Relaxed structures from a DFT study of Ru on W's site at the ⟨100⟩ edge dislocation in W (Im-3m)

They can include metastable forms and reference structures, such as a clean host or a free molecule. Learned potentials proposed many of the starting structures, and made any amorphous part.

The defect in the dipole's cell (RuW587), relaxed in PBEsol with the first 384 atoms held:
588
Lattice="33.445 0 0 0.0809 31.2054 2.2307 0 0 8.9226" pbc="T T T"
W 2.45 0.112 2.232
W 15.821 0.064 2.232
W 5.795 0.27 2.232
W 12.425 0.322 2.232
W 9.115 0.389 2.233
W 17.658 2.068 2.232
W 0.664 2.185 2.232
W 3.999 2.333 2.232
W 14.274 2.309 2.232
W 7.396 2.539 2.232
W 10.779 2.627 2.232
W 22.636 4.068 2.231
W 25.859 4.076 2.231
W 19.402 4.161 2.232
W 29.096 4.163 2.231
W 16.137 4.323 2.232
W 32.348 4.284 2.231
W 2.171 4.414 2.232
W 12.809 4.541 2.233
W 5.481 4.56 2.232
W 8.957 4.834 2.232
W 21.084 6.326 2.231
W 24.266 6.288 2.231
W 27.449 6.329 2.231
W 17.896 6.437 2.232
W 30.641 6.422 2.231
W 0.392 6.541 2.232
W 14.69 6.59 2.232
W 3.595 6.667 2.232
W 11.393 6.681 2.233
W 6.807 6.814 2.232
W 22.718 8.534 2.231
W 25.854 8.534 2.232
W 19.59 8.608 2.232
W 28.993 8.598 2.231
W 16.487 8.743 2.232
W 32.126 8.707 2.232
W 1.792 8.837 2.232
W 13.454 8.913 2.232
W 4.85 8.987 2.232
W 7.802 9.185 2.233
W 10.563 9.183 2.232
W 21.205 10.814 2.231
W 24.3 10.77 2.231
W 27.401 10.803 2.231
W 18.135 10.932 2.232
W 30.495 10.9 2.231
W 0.12 11.032 2.232
W 15.109 11.109 2.232
W 3.159 11.185 2.232
W 12.132 11.34 2.232
W 6.156 11.366 2.233
W 9.147 11.52 2.232
W 22.769 13.034 2.231
W 25.846 13.027 2.231
W 19.71 13.134 2.232
W 28.918 13.105 2.231
W 31.969 13.237 2.232
W 16.683 13.304 2.232
W 1.557 13.392 2.232
W 13.679 13.516 2.232
W 4.576 13.559 2.232
W 7.603 13.698 2.233
W 10.657 13.694 2.232
W 18.22 15.505 2.232
W 33.437 15.603 2.232
W 15.21 15.702 2.232
W 3.022 15.76 2.233
W 6.063 15.893 2.233
W 9.124 15.944 2.233
W 12.184 15.875 2.233
W 1.46 17.969 2.232
W 4.512 18.101 2.233
W 13.72 18.072 2.232
W 7.584 18.179 2.233
W 10.661 18.172 2.233
W 2.935 20.306 2.233
W 6.028 20.403 2.233
W 9.13 20.437 2.233
W 12.224 20.392 2.233
W 4.436 22.608 2.233
W 13.839 22.598 2.232
W 7.576 22.673 2.232
W 10.712 22.672 2.233
W 2.789 24.784 2.233
W 5.981 24.877 2.233
W 9.164 24.918 2.233
W 12.345 24.88 2.233
W 4.334 27.044 2.233
W 14.027 27.045 2.232
W 7.571 27.131 2.233
W 10.794 27.138 2.233
W 2.628 29.161 2.232
W 5.926 29.295 2.233
W 12.462 29.318 2.232
W 9.198 29.371 2.233
W 0.782 0.036 4.463
W 4.119 0.189 4.463
W 14.101 0.205 4.463
W 7.46 0.346 4.463
W 10.766 0.388 4.463
W 32.454 2.115 4.462
W 15.971 2.182 4.463
W 2.324 2.257 4.463
W 5.684 2.424 4.463
W 12.457 2.529 4.462
W 9.075 2.605 4.463
W 21.022 4.102 4.462
W 24.245 4.059 4.462
W 27.475 4.113 4.462
W 17.77 4.238 4.462
W 30.719 4.221 4.462
W 0.532 4.348 4.462
W 14.488 4.428 4.463
W 3.808 4.481 4.462
W 7.179 4.674 4.463
W 10.594 4.912 4.462
W 22.674 6.297 4.462
W 25.855 6.3 4.462
W 19.489 6.374 4.462
W 29.042 6.37 4.462
W 16.29 6.512 4.463
W 32.237 6.48 4.462
W 1.988 6.603 4.462
W 5.187 6.731 4.463
W 13.061 6.655 4.463
W 8.479 6.904 4.462
W 24.284 8.525 4.462
W 21.151 8.563 4.462
W 27.423 8.559 4.462
W 30.56 8.65 4.462
W 18.032 8.67 4.462
W 0.24 8.77 4.463
W 14.951 8.826 4.463
W 3.329 8.908 4.463
W 11.968 9.009 4.462
W 6.335 9.067 4.464
W 9.197 9.36 4.463
W 22.75 10.782 4.462
W 25.85 10.777 4.462
W 28.95 10.845 4.462
W 19.666 10.865 4.462
W 16.614 11.014 4.463
W 32.033 10.962 4.462
W 1.644 11.107 4.463
W 13.614 11.212 4.463
W 4.661 11.273 4.463
W 7.637 11.475 4.463
W 10.658 11.481 4.463
W 24.307 13.019 4.462
W 21.236 13.073 4.462
W 27.384 13.057 4.462
W 18.192 13.211 4.462
W 30.446 13.166 4.462
W 0.043 13.313 4.463
W 15.179 13.408 4.463
W 3.068 13.475 4.463
W 6.085 13.639 4.463
W 12.176 13.619 4.463
W 9.13 13.722 4.463
W 31.923 15.524 4.463
W 16.715 15.603 4.463
W 1.507 15.683 4.463
W 4.54 15.831 4.463
W 13.7 15.797 4.463
W 7.59 15.933 4.464
W 10.656 15.926 4.463
W 2.984 18.04 4.463
W 15.238 17.995 4.463
W 12.194 18.133 4.463
W 6.046 18.15 4.464
W 9.123 18.187 4.464
W 13.764 20.341 4.463
W 4.48 20.361 4.463
W 7.579 20.429 4.463
W 10.68 20.424 4.464
W 2.869 22.557 4.463
W 6.007 22.647 4.463
W 12.279 22.643 4.463
W 9.146 22.681 4.463
W 4.387 24.836 4.464
W 13.94 24.833 4.463
W 7.574 24.906 4.463
W 10.756 24.91 4.463
W 2.711 26.986 4.463
W 5.955 27.093 4.463
W 9.185 27.148 4.463
W 12.408 27.104 4.463
W 4.28 29.231 4.463
W 14.113 29.237 4.463
W 7.566 29.345 4.463
W 10.829 29.363 4.463
W 2.45 0.112 6.693
W 15.821 0.064 6.694
W 5.795 0.27 6.694
W 12.425 0.322 6.694
W 9.115 0.389 6.694
W 17.658 2.068 6.693
W 0.664 2.185 6.693
W 3.999 2.333 6.693
W 14.274 2.309 6.694
W 7.396 2.539 6.694
W 10.779 2.627 6.694
W 22.636 4.068 6.693
W 25.859 4.076 6.693
W 19.402 4.161 6.693
W 29.096 4.163 6.693
W 16.137 4.323 6.693
W 32.348 4.284 6.693
W 2.171 4.414 6.693
W 12.809 4.541 6.694
W 5.481 4.56 6.694
W 8.957 4.834 6.694
W 21.084 6.326 6.693
W 24.266 6.288 6.693
W 27.449 6.329 6.693
W 17.896 6.437 6.693
W 30.641 6.422 6.693
W 0.392 6.541 6.693
W 14.69 6.59 6.693
W 3.595 6.667 6.693
W 11.393 6.681 6.694
W 6.807 6.814 6.693
W 22.718 8.534 6.693
W 25.854 8.534 6.693
W 19.59 8.608 6.693
W 28.993 8.598 6.693
W 16.487 8.743 6.693
W 32.126 8.707 6.693
W 1.792 8.837 6.693
W 13.454 8.913 6.693
W 4.85 8.987 6.694
W 7.802 9.185 6.694
W 10.563 9.183 6.694
W 21.205 10.814 6.693
W 24.3 10.77 6.692
W 27.401 10.803 6.693
W 18.135 10.932 6.693
W 30.495 10.9 6.693
W 0.12 11.032 6.693
W 15.109 11.109 6.693
W 3.159 11.185 6.693
W 12.132 11.34 6.693
W 6.156 11.366 6.694
W 9.147 11.52 6.694
W 22.769 13.034 6.693
W 25.846 13.027 6.693
W 19.71 13.134 6.693
W 28.918 13.105 6.693
W 31.969 13.237 6.693
W 16.683 13.304 6.693
W 1.557 13.392 6.693
W 13.679 13.516 6.694
W 4.576 13.559 6.694
W 7.603 13.698 6.694
W 10.657 13.694 6.694
W 18.22 15.505 6.693
W 33.437 15.603 6.694
W 15.21 15.702 6.693
W 3.022 15.76 6.694
W 6.063 15.893 6.694
W 9.124 15.944 6.694
W 12.184 15.875 6.694
W 1.46 17.969 6.694
W 4.512 18.101 6.694
W 13.72 18.072 6.694
W 7.584 18.179 6.694
W 10.661 18.172 6.694
W 2.935 20.306 6.694
W 6.028 20.403 6.694
W 9.13 20.437 6.694
W 12.224 20.392 6.694
W 4.436 22.608 6.694
W 13.839 22.598 6.694
W 7.576 22.673 6.694
W 10.712 22.672 6.694
W 2.789 24.784 6.694
W 5.981 24.877 6.694
W 9.164 24.918 6.694
W 12.345 24.88 6.694
W 4.334 27.044 6.694
W 14.027 27.045 6.694
W 7.571 27.131 6.694
W 10.794 27.138 6.694
W 2.628 29.161 6.694
W 5.926 29.295 6.694
W 12.462 29.318 6.694
W 9.198 29.371 6.694
W 0.782 0.036 8.924
W 4.119 0.189 8.924
W 14.101 0.205 8.925
W 7.46 0.346 8.925
W 10.766 0.388 8.925
W 32.454 2.115 8.924
W 15.971 2.182 8.924
W 2.324 2.257 8.924
W 5.684 2.424 8.925
W 12.457 2.529 8.924
W 9.075 2.605 8.925
W 21.022 4.102 8.924
W 24.245 4.059 8.924
W 27.475 4.113 8.924
W 17.77 4.238 8.924
W 30.719 4.221 8.924
W 0.532 4.348 8.924
W 14.488 4.428 8.925
W 3.808 4.481 8.924
W 7.179 4.674 8.924
W 10.594 4.912 8.924
W 22.674 6.297 8.924
W 25.855 6.3 8.924
W 19.489 6.374 8.924
W 29.042 6.37 8.923
W 16.29 6.512 8.924
W 32.237 6.48 8.924
W 1.988 6.603 8.924
W 5.187 6.731 8.925
W 13.061 6.655 8.925
W 8.479 6.904 8.924
W 24.284 8.525 8.924
W 21.151 8.563 8.924
W 27.423 8.559 8.924
W 30.56 8.65 8.924
W 18.032 8.67 8.924
W 0.24 8.77 8.924
W 14.951 8.826 8.924
W 3.329 8.908 8.924
W 11.968 9.009 8.924
W 6.335 9.067 8.925
W 9.196 9.36 8.925
W 22.75 10.782 8.924
W 25.85 10.777 8.924
W 28.95 10.845 8.924
W 19.666 10.865 8.924
W 16.614 11.014 8.925
W 32.033 10.962 8.924
W 1.644 11.107 8.925
W 13.614 11.212 8.924
W 4.661 11.273 8.925
W 7.637 11.475 8.925
W 10.658 11.481 8.925
W 24.307 13.019 8.924
W 21.236 13.073 8.924
W 27.384 13.057 8.924
W 18.192 13.211 8.924
W 30.446 13.166 8.924
W 0.043 13.313 8.925
W 15.179 13.408 8.924
W 3.068 13.475 8.924
W 6.085 13.639 8.925
W 12.176 13.619 8.925
W 9.13 13.722 8.925
W 31.923 15.524 8.924
W 16.715 15.603 8.924
W 1.507 15.683 8.924
W 4.54 15.831 8.924
W 13.7 15.797 8.924
W 7.59 15.933 8.924
W 10.656 15.926 8.924
W 2.984 18.04 8.924
W 15.238 17.995 8.924
W 12.194 18.133 8.924
W 6.046 18.15 8.924
W 9.123 18.187 8.924
W 13.764 20.341 8.924
W 4.48 20.361 8.924
W 7.579 20.429 8.924
W 10.68 20.424 8.924
W 2.869 22.557 8.924
W 6.007 22.647 8.924
W 12.279 22.643 8.924
W 9.146 22.681 8.924
W 4.387 24.836 8.924
W 13.94 24.833 8.924
W 7.574 24.906 8.924
W 10.756 24.91 8.924
W 2.711 26.986 8.924
W 5.955 27.093 8.924
W 9.185 27.148 8.924
W 12.408 27.104 8.924
W 4.28 29.231 8.924
W 14.113 29.237 8.924
W 7.566 29.345 8.924
W 10.829 29.363 8.924
W 24.232 1.834 2.231
W 20.968 1.888 2.232
W 27.504 1.911 2.232
W 30.801 2.045 2.232
W 21.247 15.333 2.231
W 24.306 15.265 2.231
W 27.366 15.317 2.231
W 30.407 15.448 2.232
W 22.775 17.518 2.23
W 25.826 17.517 2.23
W 28.852 17.65 2.23
W 19.751 17.688 2.23
W 31.871 17.815 2.232
W 16.746 17.901 2.232
W 24.283 19.702 2.223
W 27.271 19.847 2.23
W 21.293 19.855 2.231
W 30.269 20.022 2.231
W 18.318 20.094 2.231
W 33.309 20.174 2.232
W 15.294 20.275 2.232
W 22.854 21.992 2.232
W 25.628 22.021 2.245
W 28.577 22.222 2.232
W 19.971 22.287 2.232
W 31.637 22.369 2.232
W 1.303 22.499 2.232
W 16.941 22.463 2.232
W 26.619 24.397 2.225
W 22.053 24.506 2.23
W 29.833 24.54 2.232
W 18.743 24.613 2.232
W 33.037 24.666 2.233
W 15.535 24.769 2.232
W 24.468 26.344 2.202
W 20.635 26.647 2.233
W 27.949 26.642 2.229
W 31.261 26.792 2.233
W 1.083 26.923 2.233
W 17.298 26.882 2.231
W 22.652 28.575 2.232
W 26.028 28.665 2.232
W 19.167 28.891 2.232
W 29.432 28.873 2.232
W 32.765 29.021 2.232
W 15.774 29.137 2.232
W 24.313 30.811 2.233
W 21.003 30.887 2.234
W 27.633 30.934 2.231
W 17.611 31.14 2.232
W 30.98 31.095 2.232
W 22.602 1.842 4.462
W 25.862 1.859 4.462
W 19.318 1.968 4.462
W 29.149 1.975 4.462
W 22.775 15.282 4.462
W 25.839 15.276 4.462
W 19.73 15.408 4.462
W 28.889 15.376 4.462
W 24.301 17.492 4.462
W 21.254 17.584 4.462
W 27.343 17.572 4.462
W 30.36 17.733 4.462
W 18.25 17.797 4.462
W 33.386 17.894 4.462
W 22.774 19.723 4.462
W 25.79 19.741 4.462
W 28.767 19.936 4.462
W 19.814 19.988 4.462
W 31.784 20.101 4.462
W 1.396 20.244 4.463
W 16.814 20.192 4.462
W 24.221 21.869 4.462
W 27.092 22.146 4.461
W 21.454 22.183 4.463
W 30.1 22.298 4.462
W 18.474 22.378 4.462
W 33.189 22.437 4.463
W 15.396 22.537 4.463
W 24.98 24.314 4.463
W 20.373 24.54 4.462
W 28.244 24.476 4.462
W 31.442 24.603 4.463
W 1.192 24.727 4.463
W 17.14 24.694 4.463
W 22.841 26.29 4.463
W 26.258 26.541 4.463
W 29.619 26.726 4.463
W 18.95 26.773 4.462
W 32.898 26.859 4.463
W 15.663 26.968 4.463
W 24.356 28.58 4.462
W 20.972 28.673 4.463
W 27.748 28.783 4.462
W 17.464 29.022 4.462
W 31.107 28.95 4.463
W 0.976 29.092 4.463
W 22.663 30.816 4.462
W 25.967 30.859 4.462
W 19.329 31.001 4.462
W 29.31 31.017 4.463
W 32.647 31.17 4.463
W 24.232 1.834 6.693
W 20.968 1.889 6.693
W 27.504 1.911 6.693
W 30.801 2.045 6.693
W 21.247 15.333 6.693
W 24.306 15.265 6.693
W 27.366 15.317 6.693
W 30.406 15.448 6.693
W 22.775 17.518 6.694
W 25.826 17.517 6.693
W 28.852 17.65 6.694
W 19.751 17.688 6.694
W 31.871 17.815 6.693
W 16.746 17.901 6.693
W 24.283 19.702 6.701
W 27.271 19.847 6.694
W 21.293 19.854 6.694
W 30.269 20.022 6.693
W 18.318 20.094 6.693
W 33.309 20.174 6.693
W 15.294 20.275 6.693
W 22.853 21.991 6.692
W 25.628 22.021 6.678
W 28.577 22.222 6.693
W 19.971 22.287 6.693
W 31.637 22.369 6.693
W 1.303 22.499 6.694
W 16.941 22.463 6.693
W 26.619 24.397 6.701
W 22.055 24.505 6.693
W 29.833 24.54 6.693
W 18.743 24.613 6.693
W 33.037 24.666 6.693
W 15.534 24.77 6.693
W 24.469 26.343 6.723
W 20.635 26.646 6.692
W 27.949 26.642 6.696
W 31.261 26.792 6.693
W 1.083 26.923 6.693
W 17.298 26.882 6.693
W 22.651 28.574 6.693
W 26.028 28.664 6.692
W 19.167 28.891 6.693
W 29.431 28.873 6.693
W 32.765 29.021 6.694
W 15.774 29.137 6.694
W 24.313 30.811 6.691
W 21.004 30.887 6.691
W 27.633 30.934 6.694
W 17.611 31.14 6.693
W 30.98 31.095 6.693
W 22.602 1.842 8.924
W 25.862 1.858 8.923
W 19.318 1.968 8.924
W 29.149 1.975 8.924
W 22.775 15.284 8.923
W 25.839 15.278 8.923
W 19.731 15.41 8.924
W 28.888 15.376 8.923
W 24.3 17.495 8.923
W 21.258 17.593 8.923
W 27.339 17.575 8.923
W 30.36 17.732 8.924
W 18.25 17.797 8.924
W 33.386 17.895 8.924
W 22.785 19.753 8.923
W 25.779 19.764 8.923
W 28.766 19.934 8.923
W 19.811 19.985 8.924
W 31.784 20.1 8.924
W 1.396 20.244 8.924
W 16.813 20.192 8.923
W 24.244 22.006 8.922
W 27.094 22.145 8.923
W 21.453 22.166 8.924
W 30.093 22.299 8.924
W 18.475 22.378 8.924
W 33.188 22.437 8.924
W 15.397 22.537 8.924
Ru 24.962 24.356 8.926
W 20.37 24.531 8.924
W 28.249 24.478 8.924
W 31.441 24.602 8.924
W 1.194 24.727 8.924
W 17.141 24.695 8.924
W 22.744 26.341 8.925
W 26.274 26.556 8.924
W 29.625 26.726 8.924
W 18.956 26.771 8.924
W 32.898 26.857 8.924
W 15.663 26.968 8.924
W 24.348 28.586 8.923
W 20.961 28.689 8.924
W 27.745 28.781 8.924
W 17.465 29.022 8.924
W 31.105 28.951 8.924
W 0.975 29.091 8.924
W 22.664 30.818 8.923
W 25.967 30.859 8.924
W 19.328 31.001 8.924
W 29.31 31.017 8.924
W 32.647 31.17 8.924
